Computed values

wurtzite CoO(0001) with 5.7 bridging OH per nm² (a model of native cobalt oxide), reaction Ru(cymene)(chd) → Ru(cymene)* + chd (Ru(cymene)(chd) = (1,3-cyclohexadiene)(p-cymene)ruthenium), 1.40 nm² cell by optB88-vdW//r2SCAN+rVV10 (remark: not checked against measurements; this method nearly closes the oxide's gap) => reaction energy (from the separated reactants to the adsorbed products) -0.66 eV, reaction energy (from the separated reactants to the separated products) 0.11 eV, desorption energy of the gaseous product 0.77 eV
pristine Ru(0001), (tert-butylimido)tris(dimethylamido)tantalum adsorbed on a full inhibitor layer of (dimethylamino)trimethylsilane (bound by SiMe3(NMe2) → SiC5H14N* + ½ H2; 1.9 per nm²), 1.57 nm² cell by rev-vdW-DF2//r2SCAN+rVV10 (remark: not checked against measurements) => molecular adsorption energy (negative if bound) -0.66 eV
a-HfO2 with a surface OH coverage of 6.7 per nm², reaction O-H* + ZrCp(NMe2)3 → O-Zr(C5H5)(NMe2)2* + HNMe2 (ZrCp(NMe2)3 = (cyclopentadienyl)tris(dimethylamido)zirconium) at a full inhibitor layer of (dimethylamino)trimethylsilane (bound by SiMe3(NMe2) + H* → SiC3H9* + C2H7N; 2.5 per nm²), less one molecule per cell,, 1.19 nm² cell, gas at 10 Pa by transition-state theory on HSE06-D3(BJ)//r2SCAN+rVV10 (remark: not checked against measurements; a higher saddle may lie on the way; an unconfirmed saddle; one patch of a glass that a learned potential made; the separated products may be too high; with estimated vibrations) => log10 of the net rate per site in s⁻¹, ignoring competing reactions (150 °C) 0.8, log10 of the net rate per site in s⁻¹, ignoring competing reactions (250 °C) -0.4, log10 of the net rate per site in s⁻¹, ignoring competing reactions (350 °C) -1.3
(101) surface of α-cristobalite SiO2 with 4.9 Si–H bonds per nm², bis(cyclopentadienyl)ruthenium adsorbed, 1.63 nm² cell by transition-state theory on ωB97M-V//r2SCAN+rVV10 (remark: not checked against measurements) => Arrhenius activation energy of molecular desorption (250 °C) 0.44 eV, log10 of the rate constant of molecular desorption in s⁻¹ (150 °C) 11.0, log10 of the rate constant of molecular desorption in s⁻¹ (250 °C) 12.0, log10 of the rate constant of molecular desorption in s⁻¹ (350 °C) 12.7, log10 of the rate constant of molecular desorption in s⁻¹ (450 °C) 13.2
TiN (100), bare, reaction C4H7O2* → C3H7* + CO2 at a full inhibitor layer of butanoic acid (bound by nPrCOOH → C4H7O2* + ½ H2; 5.6 per nm²), 1.78 nm² cell by rev-vdW-DF2//r2SCAN+rVV10 (remark: r2SCAN+rVV10 missed its lab check on layers' densities and losses) => reaction energy (to the adsorbed products) 2.47 eV, reaction energy (to the separated products) 2.70 eV, desorption energy of the gaseous product 0.23 eV
amorphous TiO2 with 4.1 OH per nm², carrying the product of O-H* + MoOCl4 → O-MoOCl3* + HCl, reaction MoOCl3* + H2 → MoHOCl2* + HCl, 1.46 nm² cell, gas at 10 Pa by transition-state theory on ωB97M-V//r2SCAN+rVV10 (remark: not checked against measurements; an unconfirmed saddle; one patch of a glass that a learned potential made; with estimated vibrations) => log10 of the net rate per site in s⁻¹, ignoring competing reactions (150 °C) -6.7, log10 of the net rate per site in s⁻¹, ignoring competing reactions (250 °C) -4.7, log10 of the net rate per site in s⁻¹, ignoring competing reactions (350 °C) -3.3, log10 of the net rate per site in s⁻¹, ignoring competing reactions (450 °C) -2.2
pristine W(110), reaction [C6H5N]H* + SiH3(NSi2H6) → [C6H5N]SiH3* + disilazane at a full inhibitor layer of aniline (bound by aniline → C6H6N* + ½ H2; 2.7 per nm²), 1.48 nm² cell by rev-vdW-DF2//r2SCAN+rVV10 (remark: not checked against measurements; other bonds change too) => reaction energy (from the separated reactants to the adsorbed products) -1.30 eV, reaction energy (from the separated reactants to the separated products) -0.72 eV
a-Al2O3 with a surface OH coverage of 7.2 per nm², reaction O-H* + SiH2Cl2 → O-SiH2Cl* + HCl, 1.11 nm² cell by optB88-vdW//r2SCAN+rVV10 (remark: r2SCAN+rVV10 missed its lab check on barriers; a lower path may exist; an adduct forms first, over the path's highest saddle; one patch of a glass that a learned potential made; other bonds change too; the saddle covers only part of the step; the slab has a lower form) => transition-state energy (relative to the separated reactants, after an earlier step) -0.88 eV